Relaxed structures from a DFT study of Ga on Al's site near the interface of amorphous Al2O3 on amorphous InGaZn4O7

They can include metastable forms and reference structures, such as a clean host or a free molecule. Learned potentials proposed many of the starting structures, and made any amorphous part.

A periodic cell (Al51Ga12In11O155Zn44, charge +1, net moment 1 μB), relaxed in r2SCAN:
273
Lattice="11 0 0 0 11 0 0 0 25.5228" pbc="T T T"
O 2.18 0.316 0.054
Al 3.625 1.336 0.103
Zn 3.599 4.425 0.064
Zn 0.525 1.278 0.232
O 5.55 3.935 0.197
O 8.563 7.758 0.187
Zn 2.293 6.928 0.316
Al 10.663 4.587 0.372
Zn 10.527 7.907 0.432
Zn 5.092 8.643 0.385
Ga 6.656 0.509 0.516
O 7.013 9.739 0.597
In 7.54 5.824 0.664
O 3.208 8.825 0.796
Zn 8.626 2.31 1.433
O 2.998 5.616 1.469
O 6.013 7.212 1.456
O 3.987 1.848 1.758
O 10.418 1.549 1.875
O 6.887 1.367 2.131
O 7.77 3.991 2.082
O 0.851 7.617 2.106
In 7.756 8.467 2.132
O 10.845 4.487 2.168
In 5.717 3.199 2.289
Zn 4.469 6.525 2.405
Zn 1.349 5.728 2.583
O 8.697 6.622 2.604
Zn 2.357 8.878 2.619
Zn 10.727 10.895 2.826
O 9.543 9.371 2.994
Ga 3.056 0.945 3.09
O 1.684 10.664 3.086
Zn 0.33 2.786 3.182
O 4.874 4.876 3.351
Zn 10.472 7.67 3.535
O 3.8 7.913 3.648
In 8.945 4.828 3.652
O 6.962 9.6 3.684
O 2.158 2.426 3.833
Zn 6.328 0.62 3.854
O 4.413 10.976 3.871
O 5.515 2.494 4.399
Zn 5.269 8.959 4.444
O 1.95 5.482 4.463
Ga 8.667 10.016 4.631
O 10.196 3.369 4.735
In 3.412 3.861 4.671
O 10.302 0.166 4.828
Zn 5.732 5.766 4.859
O 0.937 8.372 4.874
O 9.948 6.317 5.074
Zn 2.62 7.316 5.105
Zn 1.062 10.324 5.193
O 7.558 5.026 5.29
O 7.699 0.454 5.387
O 6.342 7.392 5.619
Zn 4.321 0.544 5.73
In 0.378 4.837 5.763
Zn 9.445 1.581 5.928
Ga 8.127 6.865 5.94
O 8.909 8.655 5.853
O 4.652 4.643 6.111
O 2.466 0.244 6.202
In 6.464 3.247 6.165
O 5.103 9.773 6.216
In 10.756 7.962 6.61
O 1.84 3.589 6.662
O 3.315 7.759 6.87
Zn 6.678 10.805 6.931
Zn 1.529 1.661 7.007
O 5.426 1.462 7.071
O 8.203 2.481 7.156
Zn 5.374 8.196 7.289
O 0.597 6.185 7.439
O 0.784 9.506 7.486
Zn 2.796 9.617 7.45
O 10.711 1.503 7.586
O 8.728 6.874 7.762
Zn 4.682 5.102 7.986
O 6.275 4.054 8.213
Zn 2.363 6.796 8.232
O 6.719 9.54 8.417
Ga 1.985 3.835 8.524
O 5.601 6.745 8.533
Zn 4.24 1.194 8.595
Zn 9.732 2.886 8.562
Zn 0.052 10.861 8.636
Zn 7.001 2.348 8.785
O 2.56 2.112 8.885
Zn 7.309 5.628 8.87
Zn 10.251 5.738 8.94
O 3.869 10.298 8.941
O 3.125 5.127 9.127
In 8.372 8.494 9.189
O 8.797 4.482 9.348
O 0.397 4.02 9.402
O 9.504 10.166 9.662
O 5.707 1.397 9.935
O 2.351 7.739 9.854
O 8.562 2.052 10.062
Zn 5.68 10.219 10.08
O 10.401 7.176 10.236
O 1.16 10.976 10.256
O 7.511 7.057 10.427
Zn 5.505 7.261 10.404
In 2.833 9.607 10.71
Ga 8.552 0.384 10.809
In 2.143 1.702 10.987
Ga 1.051 7.275 11.043
Ga 8.415 3.683 11.116
Zn 3.447 5.111 11.241
O 4.765 8.833 11.245
O 6.592 3.922 11.326
O 7.19 10.313 11.3
Ga 5.406 2.486 11.387
Zn 0.402 4.404 11.372
Zn 10.775 10.005 11.415
O 3.699 3.189 11.479
O 3.494 0.314 11.804
O 9.6 4.946 11.834
Zn 8.961 6.944 11.754
O 4.928 6.143 11.944
O 1.683 5.781 12.024
O 1.176 8.821 12.033
O 0.709 2.668 12.145
O 9.75 0.433 12.184
O 9.391 8.665 12.622
Zn 6.462 5.306 12.772
O 8.437 2.648 12.864
Zn 4.734 7.843 12.999
Zn 7.732 9.588 13.019
O 5.636 1.626 13.11
Ga 10.171 1.997 13.133
Al 4.123 0.534 13.412
O 7.997 6.242 13.596
Zn 10.996 8.592 13.688
Zn 9.656 5.276 13.795
O 2.994 7.535 13.857
Al 1.982 6.076 14.014
Ga 7.103 2.427 14.109
Zn 1.565 2.688 14.144
Zn 4.304 3.269 14.073
O 6.343 8.331 14.095
O 2.713 4.433 14.2
O 0.191 6.674 14.194
O 3.19 1.669 14.271
O 6.176 4.079 14.324
O 4.224 9.982 14.325
O 0.21 1.23 14.386
O 10.503 3.71 14.383
O 7.201 10.653 14.587
O 1.23 9.618 14.826
Al 2.851 8.915 14.936
Al 7.571 7.317 14.968
Al 5.785 9.771 15.253
Al 0.361 10.996 15.545
O 7.796 1.9 15.751
O 9.066 7.816 15.819
O 1.779 6.003 15.947
O 9.704 10.418 15.94
Al 8.124 0.19 15.965
O 4.328 5.703 15.993
Al 0.145 6.723 16.029
O 4.581 3.254 16.145
Al 10.741 3.77 16.106
Al 2.934 4.456 16.13
Al 5.883 4.784 16.055
O 1.48 3.256 16.241
O 6.807 6.381 16.221
O 5.32 0.165 16.546
O 10.081 5.413 16.566
O 3.183 8.406 16.58
O 6.395 8.913 16.692
O 0.893 0.539 17.049
O 7.382 4.157 16.979
Al 9.725 8.967 16.965
Al 4.827 1.792 17.099
O 0.325 8.191 17.06
O 9.836 2.862 17.244
Al 3.522 6.499 17.411
Al 1.606 2.001 17.521
Al 7.947 2.529 17.528
Al 8.537 5.368 17.539
O 7.731 0.046 17.716
Al 6.422 7.467 17.793
Al 1.916 8.647 17.824
O 3.275 1.541 17.93
O 3.046 4.739 17.915
Al 6.08 10.258 17.974
O 6.153 2.339 18.201
O 5.033 6.546 18.427
O 7.786 6.613 18.561
O 2.428 7.2 18.625
O 9.459 9.435 18.662
O 2.212 10.039 18.822
O 1.083 2.946 18.915
O 8.775 1.913 19.111
Al 10.189 3.083 19.104
O 9.168 4.586 19.092
O 5.962 8.826 19.067
Al 8.931 0.149 19.241
Al 3.323 0.343 19.237
O 5.083 0.139 19.319
Al 2.493 4.189 19.472
Al 5.734 3.107 19.717
O 3.935 3.124 20.095
O 6.454 4.7 20.058
O 1.129 5.3 20.07
Al 5.191 5.941 20.083
O 0.718 8.406 20.12
Al 9.991 8.511 20.059
Al 8.18 5.631 20.155
O 10.672 0.248 20.261
Al 2.018 6.965 20.332
Al 1.186 10.132 20.413
O 9.33 7 20.474
O 3.567 5.601 20.642
Al 5.027 8.66 20.571
O 7.742 10.805 20.558
O 2.451 0.416 20.78
Al 6.093 0.355 20.856
O 10.531 3.042 20.948
O 3.293 8.361 20.976
O 5.892 2.077 21.148
O 5.85 7.176 21.188
Al 0.564 4.378 21.433
O 9.522 9.196 21.649
Al 10.721 1.432 21.652
O 5.287 10 21.67
Al 4.242 2.648 21.845
O 2.196 3.779 22.028
O 8.361 5.557 22.034
O 1.818 6.654 22.145
Al 9.021 7.306 22.197
Al 8.393 10.486 22.233
O 0.986 10.008 22.346
O 9.218 1.135 22.515
Al 3.291 5.364 22.514
Al 2.359 0.296 22.566
Al 2.946 8.1 22.747
O 3.942 1.171 22.784
O 4.707 4.096 22.826
O 1.04 1.542 22.923
O 6.831 0.331 23.016
O 10.779 4.833 22.976
O 7.627 7.958 23.009
Al 5.965 7.245 23.083
O 4.2 6.869 23.16
O 10.42 7.501 23.3
O 7.549 3.389 23.411
Al 8.948 4.596 23.352
Al 10.619 9.317 23.372
Al 5.072 10.583 23.401
O 3.261 9.864 23.515
Al 7.898 1.669 23.559
Al 0.806 6.366 23.665
Ga 1.627 3.231 23.796
O 8.967 9.957 23.902
Al 6.039 4.233 24.003
O 2.318 5.148 24.118
O 5.76 8.885 24.111
O 6.52 5.902 24.21
O 1.919 7.887 24.234
Al 7.705 8.898 24.564
O 3.057 2.754 24.856
Al 2.121 9.577 25.034
O 5.051 0.421 25.108
O 9.062 4.758 25.139
O 0.293 9.571 25.097
O 0.326 3.118 25.169
O 8.029 1.486 25.288
O 0.351 6.141 25.445

A periodic cell (Al51Ga12In11O155Zn44, charge +1, net moment 1 μB), relaxed in r2SCAN:
273
Lattice="11 0 0 0 11 0 0 0 25.5228" pbc="T T T"
Al 3.643 1.411 0.026
Zn 0.348 0.952 0.184
O 5.553 3.884 0.205
O 8.602 7.797 0.193
Zn 3.636 4.336 0.365
Al 10.61 4.318 0.364
Zn 5.085 8.678 0.416
Ga 6.637 0.509 0.53
Zn 2.255 7.143 0.486
O 6.976 9.732 0.586
In 7.598 5.842 0.721
Zn 10.39 8.475 0.818
O 3.199 8.934 0.789
O 5.997 7.225 1.434
Zn 8.617 2.22 1.509
O 2.989 5.696 1.465
O 3.968 1.914 1.692
O 10.398 1.491 1.861
O 0.851 7.576 1.973
O 7.806 3.954 2.058
O 10.862 4.413 2.116
O 6.872 1.343 2.151
In 7.709 8.448 2.158
In 5.759 3.201 2.329
Zn 4.484 6.551 2.447
Zn 1.319 5.681 2.603
O 8.615 6.575 2.613
O 9.681 9.27 2.577
Zn 2.339 8.914 2.709
O 1.686 10.71 2.889
Zn 10.741 10.866 2.876
Ga 3.055 0.962 3.032
Zn 0.341 2.71 3.169
O 4.875 4.88 3.326
Zn 10.419 7.671 3.601
O 3.791 7.943 3.641
In 8.945 4.767 3.674
O 7.003 9.653 3.664
O 2.172 2.425 3.804
O 4.407 10.996 3.823
Zn 6.296 0.673 3.913
O 5.527 2.534 4.405
O 1.965 5.445 4.441
Zn 5.262 8.994 4.469
O 10.189 3.26 4.708
In 3.437 3.828 4.7
Ga 8.558 10.06 4.705
O 10.197 0.068 4.786
O 0.929 8.348 4.804
Zn 5.725 5.772 4.852
O 10.026 6.172 5.009
Zn 2.606 7.269 5.097
O 7.556 5.034 5.299
O 9.038 8.475 5.441
Zn 0.903 10.248 5.407
O 7.626 0.465 5.461
O 6.346 7.426 5.559
Zn 4.255 0.539 5.704
In 0.41 4.732 5.758
Zn 9.439 1.626 5.912
Ga 8.112 6.837 5.882
O 4.665 4.681 6.112
O 2.413 0.208 6.18
In 6.45 3.256 6.226
O 5.046 9.781 6.232
In 10.745 7.839 6.611
O 1.914 3.552 6.663
O 3.275 7.726 6.842
O 5.349 1.489 7.037
Zn 6.576 10.851 7.006
Zn 1.565 1.644 7.055
O 8.21 2.497 7.174
Zn 5.38 8.162 7.261
O 0.626 6.097 7.448
O 0.718 9.489 7.387
Zn 2.874 9.597 7.401
O 10.725 1.475 7.558
O 8.842 7.017 7.656
Zn 4.677 5.124 7.995
Zn 2.37 6.785 8.234
O 6.231 4.028 8.26
O 6.768 9.589 8.443
Zn 9.743 2.879 8.538
Ga 1.995 3.844 8.53
O 5.62 6.754 8.542
Zn 4.247 1.203 8.604
Zn 0.059 10.837 8.623
Zn 7.032 2.357 8.817
O 2.578 2.128 8.919
Zn 7.271 5.602 8.925
Zn 10.274 5.719 8.946
O 3.87 10.309 8.927
O 3.128 5.127 9.163
In 8.388 8.512 9.187
O 8.804 4.502 9.329
O 0.407 3.981 9.42
O 9.538 10.164 9.701
O 2.357 7.755 9.84
O 5.719 1.392 9.941
O 8.61 2.062 10.079
Zn 5.717 10.231 10.091
O 10.43 7.166 10.233
O 1.18 10.972 10.236
O 7.539 7.072 10.425
Zn 5.527 7.295 10.396
In 2.861 9.619 10.689
Ga 8.585 0.393 10.834
In 2.149 1.704 10.989
Ga 1.077 7.279 11.039
Ga 8.452 3.694 11.105
Zn 3.48 5.116 11.226
O 6.627 3.919 11.33
O 4.778 8.851 11.255
O 7.206 10.365 11.35
Ga 5.436 2.486 11.383
Zn 0.434 4.404 11.374
Zn 10.812 10.009 11.408
O 3.735 3.197 11.566
Zn 8.992 6.95 11.738
O 3.486 0.322 11.821
O 9.631 4.953 11.832
O 4.952 6.148 11.942
O 1.708 5.789 12.037
O 1.199 8.818 12.042
O 9.793 0.428 12.21
O 0.739 2.673 12.175
O 9.406 8.643 12.654
Zn 6.484 5.313 12.758
O 8.46 2.65 12.874
Zn 4.752 7.846 12.981
Zn 7.761 9.591 13.024
O 5.651 1.629 13.121
Ga 10.189 2 13.141
Al 4.134 0.545 13.416
O 8.012 6.233 13.604
Zn 0.021 8.583 13.682
Zn 9.678 5.289 13.784
O 3.018 7.539 13.861
Zn 4.307 3.285 13.986
Al 2.009 6.084 13.996
Ga 7.117 2.433 14.103
Zn 1.586 2.687 14.14
O 6.345 8.316 14.118
O 2.721 4.443 14.216
O 0.231 6.667 14.229
O 3.212 1.673 14.305
O 6.19 4.082 14.318
O 4.239 9.991 14.324
O 0.21 1.261 14.43
O 10.513 3.727 14.386
O 7.217 10.636 14.605
O 1.243 9.622 14.832
Al 2.868 8.929 14.917
Al 7.591 7.313 14.96
Al 5.794 9.759 15.245
Al 0.376 10.997 15.548
O 7.791 1.898 15.761
O 9.056 7.831 15.838
Al 8.136 0.193 15.967
Al 5.9 4.771 16.037
O 4.37 5.71 15.98
O 1.848 6.031 15.997
O 9.72 10.432 15.964
O 4.587 3.258 16.128
Al 10.742 3.771 16.102
Al 2.98 4.439 16.111
Al 0.196 6.708 16.052
O 1.488 3.27 16.246
O 6.884 6.362 16.254
O 5.316 0.162 16.549
O 10.096 5.421 16.583
O 3.203 8.422 16.567
O 6.372 8.911 16.706
O 7.378 4.146 16.99
Al 9.739 8.969 16.963
O 0.927 0.516 17.058
Al 4.825 1.792 17.07
O 0.336 8.193 17.067
O 9.846 2.853 17.242
Al 3.499 6.514 17.354
Al 1.61 1.998 17.5
Al 7.948 2.529 17.528
Al 8.498 5.413 17.499
O 7.732 0.041 17.722
Al 6.423 7.48 17.791
Al 1.933 8.661 17.791
O 3.282 1.56 17.941
O 3.089 4.729 17.905
Al 6.073 10.256 17.969
O 6.133 2.334 18.203
O 5.016 6.584 18.397
O 7.768 6.628 18.599
O 2.423 7.21 18.609
O 9.47 9.428 18.668
O 2.216 10.023 18.829
O 1.085 2.946 18.901
O 8.784 1.914 19.117
Al 10.184 3.103 19.083
O 9.16 4.599 19.072
O 5.971 8.835 19.094
Al 8.928 0.144 19.223
Al 3.322 0.338 19.223
O 5.079 0.137 19.314
Al 2.465 4.164 19.41
Al 5.692 3.114 19.699
O 6.426 4.696 20.033
Al 5.214 5.972 20.028
O 1.165 5.292 20.086
Al 8.184 5.635 20.141
Al 9.999 8.505 20.062
O 3.88 3.124 20.169
O 0.725 8.395 20.166
O 10.684 0.241 20.253
Al 2.03 6.985 20.313
Al 1.195 10.126 20.414
O 9.375 6.979 20.493
O 3.589 5.624 20.585
Al 5.017 8.668 20.584
O 7.746 10.814 20.55
Al 6.096 0.349 20.827
O 2.485 0.376 20.786
O 10.554 3.073 20.937
O 3.289 8.335 21.015
O 5.899 2.074 21.129
O 5.802 7.172 21.221
Al 0.539 4.432 21.462
Al 10.701 1.448 21.605
O 9.498 9.202 21.645
O 5.284 10.018 21.667
Al 4.317 2.612 21.873
O 8.247 5.605 22.016
O 1.838 6.628 22.177
Al 8.973 7.339 22.186
Al 8.375 10.505 22.229
O 2.14 3.964 22.263
Al 3.381 5.367 22.349
O 0.98 10 22.367
O 9.222 1.147 22.51
Al 2.37 0.271 22.563
O 3.932 1.176 22.822
O 1.063 1.54 22.807
O 4.713 4.108 22.814
Al 2.929 8.078 22.791
O 10.656 4.965 22.903
O 6.835 0.342 23.013
O 7.594 7.986 23.016
Al 5.948 7.228 23.114
O 4.148 6.785 23.223
Al 8.868 4.666 23.34
O 10.348 7.565 23.343
O 7.536 3.4 23.434
Al 10.591 9.368 23.377
Al 5.091 10.564 23.407
O 3.273 9.82 23.487
Al 7.91 1.676 23.582
Al 0.687 6.458 23.565
Ga 1.549 3.064 23.836
O 8.95 9.982 23.908
Al 6.022 4.24 24.042
O 5.712 8.864 24.107
O 6.542 5.899 24.233
O 1.821 7.9 24.275
O 1.776 5.138 24.483
Al 7.701 8.899 24.582
O 3.078 2.889 24.823
Al 2.149 9.65 25.006
O 5.055 0.441 25.084
O 0.177 2.869 25.083
O 9.109 4.829 25.118
O 0.289 9.789 25.104
O 8.026 1.471 25.304
O 0.662 5.713 25.319
O 2.211 0.414 25.354

A periodic cell (Al51Ga12In11O155Zn44, charge +2), relaxed in r2SCAN:
273
Lattice="11 0 0 0 11 0 0 0 25.5228" pbc="T T T"
Al 3.589 1.425 0.035
Zn 0.151 0.707 0.16
O 5.599 3.881 0.238
O 8.592 7.84 0.2
Al 10.736 4.675 0.314
Zn 2.162 7.081 0.404
Zn 5.06 8.665 0.415
Zn 3.72 4.294 0.532
Ga 6.546 0.512 0.586
O 6.926 9.738 0.602
In 7.606 5.868 0.712
Zn 10.383 8.441 0.836
O 3.173 8.919 0.775
Zn 8.737 2.284 1.276
O 6.012 7.232 1.437
O 3.025 5.731 1.462
O 3.968 1.936 1.692
O 10.454 1.499 1.908
O 7.888 3.957 2.018
O 0.851 7.588 1.985
O 10.918 4.516 2.076
O 6.903 1.346 2.176
In 7.712 8.472 2.152
In 5.868 3.199 2.347
Zn 4.505 6.573 2.447
Zn 1.382 5.729 2.626
O 8.627 6.597 2.605
O 9.686 9.298 2.595
Zn 2.359 8.913 2.667
Zn 10.763 10.888 2.908
Ga 3.072 0.976 3.043
O 1.714 10.702 2.967
Zn 0.379 2.76 3.106
O 4.92 4.881 3.296
In 8.999 4.784 3.639
Zn 10.427 7.695 3.614
O 3.81 7.957 3.639
O 7.013 9.649 3.676
O 4.431 0.023 3.832
O 2.199 2.458 3.795
Zn 6.324 0.675 3.922
O 5.554 2.554 4.411
O 2.024 5.456 4.446
Zn 5.286 8.989 4.473
O 10.246 3.289 4.675
In 3.488 3.83 4.675
Ga 8.583 10.055 4.694
O 10.22 0.061 4.817
Zn 5.761 5.77 4.832
O 0.949 8.337 4.817
O 10.068 6.164 4.991
Zn 2.638 7.292 5.102
O 7.594 5.034 5.267
O 9.067 8.455 5.401
Zn 0.95 10.243 5.383
O 7.652 0.456 5.463
O 6.367 7.415 5.562
Zn 4.276 0.517 5.721
In 0.453 4.741 5.736
Zn 9.464 1.615 5.913
Ga 8.133 6.833 5.873
O 4.689 4.69 6.094
O 2.434 0.208 6.19
In 6.477 3.26 6.224
O 5.078 9.772 6.228
In 10.761 7.841 6.613
O 1.922 3.552 6.657
O 3.291 7.732 6.848
O 5.376 1.483 7.036
Zn 6.602 10.841 7.008
Zn 1.581 1.64 7.06
O 8.236 2.508 7.154
Zn 5.401 8.165 7.273
O 0.638 6.088 7.432
O 0.729 9.49 7.384
Zn 2.859 9.589 7.429
O 10.74 1.482 7.554
O 8.88 7.036 7.636
Zn 4.686 5.122 7.982
O 6.236 4.019 8.246
Zn 2.381 6.777 8.228
O 6.785 9.569 8.436
Zn 9.757 2.875 8.543
Ga 2.003 3.84 8.526
O 5.627 6.744 8.539
Zn 4.263 1.2 8.604
Zn 0.068 10.838 8.62
Zn 7.044 2.354 8.809
O 2.587 2.123 8.902
Zn 10.275 5.718 8.939
O 3.882 10.306 8.925
Zn 7.259 5.582 8.958
O 3.137 5.126 9.144
In 8.406 8.504 9.206
O 8.809 4.497 9.318
O 0.411 3.984 9.404
O 9.547 10.167 9.685
O 2.34 7.766 9.818
O 5.734 1.386 9.933
O 8.614 2.057 10.067
Zn 5.721 10.221 10.086
O 10.42 7.173 10.214
O 1.189 10.973 10.228
O 7.542 7.057 10.419
Zn 5.529 7.289 10.395
In 2.865 9.614 10.692
Ga 8.587 0.386 10.825
In 2.157 1.7 10.985
Ga 1.069 7.283 11.025
Ga 8.453 3.685 11.104
Zn 3.478 5.111 11.229
O 4.78 8.843 11.25
O 6.626 3.921 11.308
O 7.22 10.335 11.328
Ga 5.436 2.483 11.375
Zn 0.435 4.398 11.368
Zn 10.82 10.018 11.41
O 3.732 3.191 11.527
Zn 8.99 6.941 11.744
O 3.498 0.319 11.809
O 9.633 4.948 11.82
O 4.952 6.142 11.934
O 1.704 5.789 12.013
O 1.2 8.817 12.032
O 9.791 0.429 12.2
O 0.739 2.668 12.161
O 9.407 8.64 12.639
Zn 6.48 5.304 12.754
O 8.454 2.644 12.857
Zn 4.752 7.837 12.983
Zn 7.761 9.584 13.021
O 5.652 1.627 13.107
Ga 10.189 1.999 13.137
Al 4.139 0.535 13.409
O 8.011 6.225 13.593
Zn 0.018 8.573 13.676
Zn 9.675 5.275 13.778
O 3.014 7.529 13.85
Zn 4.309 3.275 14.003
Al 2.003 6.077 13.992
Ga 7.116 2.429 14.094
Zn 1.587 2.675 14.136
O 6.347 8.306 14.116
O 2.718 4.434 14.2
O 0.221 6.653 14.209
O 3.214 1.663 14.292
O 6.188 4.078 14.313
O 4.238 9.979 14.317
O 0.217 1.243 14.411
O 10.497 3.706 14.377
O 7.21 10.633 14.593
O 1.24 9.605 14.827
Al 2.867 8.915 14.912
Al 7.593 7.301 14.956
Al 5.793 9.75 15.243
Al 0.372 10.984 15.537
O 7.789 1.895 15.748
O 9.067 7.813 15.822
Al 8.134 0.19 15.953
Al 5.895 4.766 16.036
O 4.362 5.704 15.977
O 1.83 6.02 15.98
Al 0.174 6.699 16.036
O 9.714 10.42 15.95
O 4.577 3.252 16.121
Al 10.727 3.758 16.095
Al 2.966 4.439 16.102
O 1.477 3.263 16.234
O 6.884 6.354 16.252
O 5.306 0.152 16.543
O 10.081 5.406 16.572
O 3.201 8.402 16.562
O 6.385 8.909 16.704
O 0.919 0.507 17.047
O 7.367 4.136 16.994
Al 9.735 8.959 16.953
Al 4.813 1.784 17.061
O 0.329 8.178 17.061
O 9.835 2.841 17.24
Al 3.501 6.508 17.356
Al 1.597 1.99 17.486
Al 7.938 2.515 17.525
Al 8.486 5.406 17.497
O 7.727 0.053 17.71
Al 6.417 7.477 17.791
Al 1.925 8.64 17.78
O 3.269 1.56 17.937
O 3.079 4.724 17.898
Al 6.07 10.254 17.966
O 6.116 2.33 18.197
O 5.014 6.573 18.397
O 7.762 6.626 18.6
O 2.42 7.199 18.613
O 9.457 9.416 18.657
O 2.202 10.007 18.812
O 1.07 2.942 18.886
O 8.775 1.912 19.125
Al 10.173 3.103 19.079
O 9.154 4.599 19.073
O 5.945 8.83 19.09
Al 8.915 0.137 19.21
Al 3.312 0.319 19.2
O 5.067 0.136 19.304
Al 2.437 4.146 19.387
Al 5.675 3.126 19.681
O 6.412 4.7 20.036
Al 5.208 5.984 20.037
O 1.179 5.28 20.104
Al 8.172 5.631 20.143
Al 9.986 8.495 20.055
O 10.676 0.235 20.227
O 3.855 3.147 20.186
O 0.713 8.381 20.172
Al 2.034 6.976 20.322
Al 1.18 10.117 20.391
O 9.365 6.971 20.502
O 7.714 10.789 20.519
O 3.588 5.649 20.613
Al 4.995 8.679 20.584
O 2.48 0.36 20.763
Al 6.08 0.352 20.82
O 10.567 3.082 20.939
O 3.266 8.336 21.022
O 5.892 2.081 21.111
O 5.781 7.19 21.236
Al 0.517 4.46 21.483
Al 10.662 1.444 21.572
O 9.475 9.208 21.632
O 5.236 10.041 21.663
Al 4.346 2.63 21.867
O 8.2 5.622 22.025
O 1.828 6.614 22.226
Al 8.933 7.349 22.182
Al 8.338 10.502 22.202
O 9.168 1.136 22.432
O 2.093 4.055 22.387
Al 3.393 5.389 22.367
O 0.962 10.002 22.356
Al 2.368 0.248 22.526
O 3.855 1.255 22.841
O 1.04 1.509 22.771
O 4.712 4.116 22.831
Al 2.914 8.099 22.792
O 10.616 5.022 22.877
O 6.801 0.355 22.982
O 7.572 8.018 23.024
Al 5.935 7.243 23.127
Al 8.862 4.688 23.344
O 4.129 6.801 23.259
O 10.289 7.603 23.353
Al 10.561 9.385 23.352
Al 5.088 10.564 23.417
O 7.544 3.419 23.46
O 3.275 9.86 23.475
Al 7.917 1.681 23.569
Al 0.619 6.513 23.566
Ga 1.657 2.914 23.759
O 8.932 10.022 23.899
Al 6.028 4.248 24.058
O 5.691 8.879 24.111
O 1.797 7.996 24.229
O 6.522 5.915 24.256
Al 7.686 8.939 24.587
O 10.171 2.239 24.892
O 3.052 2.971 24.898
Al 2.144 9.669 24.994
O 4.989 0.441 25.091
O 0.324 3.153 25.064
O 9.158 4.958 25.104
O 0.909 5.73 25.119
O 0.257 9.769 25.122
O 2.138 0.451 25.344
O 7.867 1.439 25.282
